According to PBE0-D3(BJ)//ωB97X-D3(BJ), electron-attachment-induced NH2 loss from gas-phase AlCl(NH2) giving AlCl⁻ (remark: not checked against measurements) has a thermodynamic energy threshold E_thr at 0 K of 2.25 eV. According to ωB97M-V//ωB97X-D3(BJ), the electron-induced dipolar dissociation of gaseous S(O)H2 into H⁻ and S(O)H⁺ (remark: not checked against measurements) has a thermodynamic energy threshold E_thr at 0 K of 11.58 eV. At the ωB97M-V//ωB97X-D3(BJ) level, the gas-phase dissociative electron attachment e⁻ + SnEtCl2 → SnEtCl⁻ + Cl (remark: not checked against measurements) shows a thermodynamic energy threshold E_thr at 0 K of 1.39 eV. According to PBE0-D3(BJ)//ωB97X-D3(BJ), the gas-phase ion-pair formation e⁻ + Ru(C4H6)(CO)2 → Ru(CO)2⁻ + 1,3-C4H6⁺ + e⁻ (ligand: butadiene) (remark: not checked against measurements) has a thermodynamic energy threshold E_thr at 0 K of 10.03 eV. According to r²SCAN-D4//ωB97X-D3(BJ), the gas-phase dissociative ionization e⁻ + MoMeCl3 → MoMeCl2 + Cl⁺ + 2 e⁻ (remark: not checked against measurements) has a thermodynamic energy threshold E_thr at 0 K of 16.99 eV. At the B2GP-PLYP-D3(BJ)//ωB97X-D3(BJ) level, the Cl-loss channel forming NiH⁻ in DEA to gaseous NiHCl (remark: not checked against measurements; a ground state's spin is unsure) shows a thermodynamic energy threshold E_thr at 0 K of 3.39 eV. At the r²SCAN-D4//ωB97X-D3(BJ) level, the gas-phase electron-impact dissociative ionization CH2I + e⁻ → H⁺ + CHI + 2e⁻ (remark: not checked against measurements; a ground state's spin is unsure) shows a thermodynamic energy threshold E_thr at 0 K of 18.23 eV. At the ωB97M-V//ωB97X-D3(BJ) level, the gas-phase electron-impact dissociative ionization MoOBr3 + e⁻ → O⁺ + MoBr3 + 2e⁻ (remark: not checked against measurements) shows a thermodynamic energy threshold E_thr at 0 K of 19.63 eV. At the r²SCAN-D4//ωB97X-D3(BJ) level, the gas-phase DI process e⁻ + Hf(SiH3)4 → Hf(SiH3)3⁺ + SiH3 + 2e⁻ accompanied by isomerization of the fragment ion (remark: not checked against measurements) shows a thermodynamic energy threshold E_thr at 0 K of 9.08 eV. According to r²SCAN-D4//ωB97X-D3(BJ), the gas-phase dissociative electron attachment e⁻ + PGMEA → CH3OCH2CHCH3 + OAc⁻ (parent molecule: 1-methoxy-2-propyl acetate) (remark: not checked against measurements) has a thermodynamic energy threshold E_thr at 0 K of 0.41 eV. According to B2GP-PLYP-D3(BJ)//ωB97X-D3(BJ), the gas-phase dissociative ionization e⁻ + PtMe → Pt⁺ + CH3 + 2 e⁻ (remark: not checked against measurements) has a thermodynamic energy threshold E_thr at 0 K of 11.90 eV. At the B2GP-PLYP-D3(BJ)//ωB97X-D3(BJ) level, the O-loss channel forming Mo(NH2)2⁻ in DEA to gaseous MoO(NH2)2 (remark: not checked against measurements; a ground state's spin is unsure; spin-contaminated) shows a thermodynamic energy threshold E_thr at 0 K of 6.40 eV. According to ωB97M-V//ωB97X-D3(BJ), the gas-phase dissociative electron attachment e⁻ + PtI2 → PtI⁻ + I (remark: not checked against measurements) has a thermodynamic energy threshold E_thr at 0 K of 0.08 eV. According to PBE0-D3(BJ)//ωB97X-D3(BJ), the gas-phase ion-pair formation e⁻ + NEt3 → CH3CH2N(CH2)CH2CH3⁺ + CH3⁻ + e⁻ (parent molecule: triethylamine) (remark: not checked against measurements) has a thermodynamic energy threshold E_thr at 0 K of 8.66 eV. At the B2GP-PLYP-D3(BJ)//ωB97X-D3(BJ) level, the gas-phase dissociative ionization e⁻ + Ni(MeCp)(OH) → Ni(OH)⁺ + MeCp + 2 e⁻ (remark: not checked against measurements) shows a thermodynamic energy threshold E_thr at 0 K of 11.85 eV. At the CCSD(T)//ωB97X-D3(BJ) level, the gas-phase dissociative electron attachment e⁻ + Sn(OMe) → Sn + OCH3⁻ (remark: not checked against measurements; an atom's spin-orbit lowering may be too small) shows a thermodynamic energy threshold E_thr at 0 K of 1.64 eV. At the ωB97M-V//ωB97X-D3(BJ) level, the gas-phase dissociative electron attachment e⁻ + ZrCl3(SMe) → ZrCl2(SMe) + Cl⁻ (remark: not checked against measurements) shows a thermodynamic energy threshold E_thr at 0 K of 1.38 eV. According to ωB97M-V//ωB97X-D3(BJ), the gas-phase dissociative ionization e⁻ + Ru(Me-amd)2(CO) → Ru(Me-amd)2⁺ + CO + 2 e⁻ (Me-amd: N,N'-dimethylacetamidinato) (remark: not checked against measurements; a ground state's spin is unsure) has a thermodynamic energy threshold E_thr at 0 K of 7.68 eV. According to B2GP-PLYP-D3(BJ)//ωB97X-D3(BJ), the gas-phase dissociative ionization e⁻ + ZnEtBr → ZnEt + Br⁺ + 2 e⁻ (remark: not checked against measurements) has a thermodynamic energy threshold E_thr at 0 K of 15.71 eV. According to B2GP-PLYP-D3(BJ)//ωB97X-D3(BJ), dissociative electron capture by SiF(OH)3 in the gas phase giving SiF(OH)2 + OH⁻ (remark: not checked against measurements) has a thermodynamic energy threshold E_thr at 0 K of 4.09 eV. According to B2GP-PLYP-D3(BJ)//ωB97X-D3(BJ), the gas-phase dissociative electron attachment e⁻ + ZrCl(OMe) → ZrCl⁻ + OCH3 (remark: not checked against measurements; a ground state's spin is unsure; spin-contaminated) has a thermodynamic energy threshold E_thr at 0 K of 4.32 eV. According to B2GP-PLYP-D3(BJ)//ωB97X-D3(BJ), dissociative electron attachment to gas-phase HfCl(NH2)3 yielding Cl⁻ and Hf(NH2)3 (remark: not checked against measurements) has a thermodynamic energy threshold E_thr at 0 K of 2.03 eV. According to r²SCAN-D4//ωB97X-D3(BJ), the electron-induced dipolar dissociation of gaseous BCl2(PH3) into Cl⁻ and BCl(PH3)⁺ (remark: not checked against measurements) has a thermodynamic energy threshold E_thr at 0 K of 7.79 eV. At the ωB97M-V//ωB97X-D3(BJ) level, the gas-phase dissociative ionization e⁻ + WOCl4(C2H4) → WCl4(C2H4)⁺ + O + 2 e⁻ (remark: not checked against measurements) shows a thermodynamic energy threshold E_thr at 0 K of 13.66 eV.